First-principles data

Within r2SCAN, Be/Si co-substituted wurtzite GaN with cation-site fractions of 25% Be and 25% Si (zero stress, one Ga₂₄Be₁₂Si₁₂N₄₈ special quasirandom structure (SQS)) (remark: not checked against measurements) is found to have a kt2 (electromechanical coupling) of 0.5 %. Within transition-state theory on rev-vdW-DF2//r2SCAN+rVV10, the reaction [C2H3O2]* + RuCpEt(CO)2 → [C2H3O2]Ru(C5H5)Et(CO)* + CO (RuCpEt(CO)2 = dicarbonyl(cyclopentadienyl)(ethyl)ruthenium) at a full inhibitor layer of acetic acid (bound by AcOH → C2H3O2* + ½ H2; 7.6 per nm²) on clean (0001) facet of Ru (surface cell area 1.57 nm², p = 10 Pa) (remark: not checked against measurements; a higher saddle may lie on the way; an unconfirmed saddle; with estimated vibrations) is found to have an Arrhenius activation energy at 250 °C, relative to the adsorbed state of 2.95 eV, a log10 of the surface reaction rate constant relative to the adsorbed state, k in s⁻¹, T = 250 °C of -17.4, a log10(k_−1/s⁻¹) for the reverse step at 250 °C of 7.1 and a log10 of the reaction probability at 250 °C of -32.6. Sr-doped polar orthorhombic ZrO₂ (Pca2₁) with Sr on 3.12% of cation sites and charge-compensating vacancies on 1.56% of O sites ((111) film, +3% biaxial strain, Zr₃₁SrO₆₃ SQS cell, homogeneous polarization switching with polar and spacer layers interchanged) was studied in LDA (remark: not checked against measurements), where its activation barrier for ferroelectric switching equals 17.1 meV per formula unit, its energy of the polarization-reversed state with respect to the starting state, for a fixed dopant arrangement equals 9.7 meV per formula unit and its c-axis spontaneous polarization, half the polarization change on switching equals 41.9 μC/cm2. Within HSE06 on r2SCAN+rVV10 geometries, a free-standing (011) slab of monoclinic (P21/c) ZrO₂ with 8 cation layers (biaxial strain ε = -3%, bare surfaces) (remark: not checked against measurements) is found to have an E_surf (mean of both faces, relative to the equally strained crystal) of 1.45 J m-2, a relative energy (unstrained monoclinic P21/c bulk taken as zero) of 473.3 meV per cation, a total energy of the uncleaved crystal at matching strain relative to that of undeformed monoclinic bulk (space group P21/c) of 70.1 meV per cation and a magnitude of the vacuum-level step across the film of 0.00 eV. N_Si in Si (silicon) (1E20 defects/cm3 of charge -1, N relaxes away from the ideal site, phonon scattering by carriers not included) was studied in HSE06 (partly with r2SCAN force constants) + T-matrix and Boltzmann transport (remark: the same calculation in r2SCAN missed its lab check on dopants that give free carriers; from a small supercell, whose images affect the defect strongly), where its mean defect scattering rate of 1 THz phonons equals 0.41 ns⁻¹, its mean defect scattering rate of 1.5 THz phonons equals 2.8 ns⁻¹, its mean defect scattering rate of 2 THz phonons equals 15 ns⁻¹, its mean defect scattering rate of 3 THz phonons equals 230 ns⁻¹, its mean defect scattering rate of 4 THz phonons equals 87 ns⁻¹ and its mean defect scattering rate of 6 THz phonons equals 130 ns⁻¹. Within PBEsol, a Ru vacancy in a stack of amorphous HfO2 between Ru(0001) electrodes (interface 1, electrode-side interfacial plane, coordination 1 Hf + 9 Ru, 10.5×10^13 cm^-2) (remark: one site in one model; only its sign was checked against measurements) is found to have a change in electron barrier height, ΔΦ_B,n (positive = higher EWF) of -0.09 eV. A Ga atom (bonded to 4 O; 3.71 Å from the defect) at interstitial H (charge -1; as H on metal; nearest metals Zn at 1.6 Å, Zn at 1.7 Å, Ga at 3.7 Å, In at 3.8 Å and Zn at 3.9 Å) in amorphous InGaZnO4 of low density (4.75 g/cm³) was studied in r2SCAN (remark: not checked against measurements; a learned potential made the glass; usually not the lowest form at this charge; includes a lasting rearrangement of the glass; without the cell's charged background, about 0.2 eV higher per unit of positive charge; with the core hole its sign may differ), where its ΔE_B(Ga 1s, initial state) with respect to the pristine-film Ga average equals -0.30 eV and its initial-state Ga 1s core-level binding energy shift relative to the same atom in the defect-free structure equals 0.07 eV. Within r2SCAN + Boltzmann transport, AuCu3-type YSn3 (Pm-3m) (remark: this method missed its lab check; the phonons aren't converged; the mean free path is too short for Boltzmann transport to be reliable) is found to have a phonon-limited electrical resistivity at 295 K of 28.0 μΩ cm, a phonon-limited electrical resistivity at 373 K of 35.2 μΩ cm and a phonon-limited electrical resistivity at 673 K of 61.8 μΩ cm. Within PBE0-D3(BJ), gaseous BiMe2 is found to have a Bi-C bond length (central atom to ligand) of 2.253 angstrom, an IAO atomic charge at the Bi center of 0.46 e and a Bader partial charge on the Bi centre of 0.62 e. Within r2SCAN, an In atom (bonded to 5 O; 3.65 Å from the defect) at an O vacancy holding one H (charge -1; as H on metal; the missing O was bonded to 3 In and 1 Zn; nearest metals Zn at 1.8 Å, In at 1.8 Å, In at 2.2 Å, Zn at 2.9 Å and In at 3.2 Å) in amorphous In-Zn oxide (In:Zn = 2:1) (remark: such values missed their lab check, which had only other elements; a learned potential made the glass; it may ionize in a larger cell; metals trap two of the electrons, and in HSE06 such forms are almost never as stable as charge +1) is found to have a C_Q(¹¹⁵In) of 204 MHz and an electric field gradient asymmetry parameter of 0.86. H2 adsorbed on amorphous SiO2 with 4.1 OH per nm², carrying the product of O-H* + MoCp2H2 → O-MoH(C5H5)2* + H2 (supercell area of 1.45 nm²) was studied in r2SCAN+rVV10 (remark: one patch of a glass that a learned potential made; the precursor's own reaction is doubtful; the slab has a lower form), where its min. d(H···H) between adsorbate and surface equals 2.27 angstrom and its net charge of the adsorbed molecule by Bader charge analysis equals 0.00 e. the reaction tmeda* → CH3N(CH3)CH2CHN(CH3)CH3* + H* on Si-terminated NiSi2(111) (tmeda: tetramethylethylenediamine) was studied in optB88-vdW//rev-vdW-DF2 (remark: the same calculation in rev-vdW-DF2 missed its lab check; the barrier may be too low, as DFT didn't follow the whole path), where its activation energy from the adsorbed reactant equals 1.54 eV and its apparent activation energy relative to the gas-phase reactant equals -0.05 eV. The initial uptake of bis(ethylbenzene)molybdenum with no inhibitor on Mo(110) (clean) vs. a-SiO₂ (4.1 OH nm⁻²) (precursor pressure of 10 Pa) was studied in transition-state theory on optB88-vdW//r2SCAN+rVV10 (no better than guessing on published processes) (remark: r2SCAN+rVV10 missed its lab check on sticking probabilities; first steps on ideal surfaces, not a film's selectivity; one patch of a glass that a learned potential made; the limits are for a further step that takes 1 s or no time; the slab has a lower form; this approach missed its lab check on selectivity; uptake on Mo(110) may be too high; uptake on SiO2 is rough), where its lower estimate of log10 of the relative uptake rate, Mo(110) vs. SiO₂, at T = 150 °C equals 0.0, its lower estimate of log10 of the relative uptake rate, Mo(110) vs. SiO₂, at T = 250 °C equals 2.0, its lower estimate of log10 of the relative uptake rate, Mo(110) vs. SiO₂, at T = 350 °C equals 2.6, its upper limit of log10 of the uptake rate on Mo(110) over that on SiO₂ at 150 °C equals 3.2, its upper limit of log10 of the uptake rate on Mo(110) over that on SiO₂ at 250 °C equals 6.3 and its upper limit of log10 of the uptake rate on Mo(110) over that on SiO₂ at 350 °C equals 8.4. a pair of neutral Na and Cu atoms in vacuum (lowest state found, repulsive part of V(R), classical collision of moving Cu with stationary Na, lab-frame projectile energy) was studied in scalar-relativistic r2SCAN (remark: not checked against measurements), where its nuclear stopping cross-section S_n(E) at E = 376 eV equals 399 eV Å², its nuclear stopping cross-section S_n(E) at E = 1129 eV equals 701 eV Å², its nuclear stopping cross-section S_n(E) at E = 3764 eV equals 1100 eV Å² and its nuclear stopping cross-section S_n(E) at E = 11292 eV equals 1520 eV Å². Within r2SCAN with HSE06 band edges, Bᵢ in beta-silicon nitride (at the chemical-potential limit giving the lowest formation energy, Δμ(B) = -0.51 eV (elemental reference)) (remark: a lower state may be missing; the guest may have taken a host atom's site; not checked against measurements) is found to have a defect formation energy at the valence band maximum (q = +1) of 2.96 eV, a defect formation energy at the valence band maximum (q = 0) of 6.41 eV and a defect formation energy at mid-gap of 5.84 eV. cyclo[C(CHC)CHCHCHCHCH]_ads → cyclo[C(CC)CHCHCHCHCH]_ads + H_ads at the molybdenum (111) surface was studied in r2SCAN+rVV10//rev-vdW-DF2 (remark: not checked against measurements), where its ΔE of reaction with adsorbates at infinite separation equals -0.23 eV.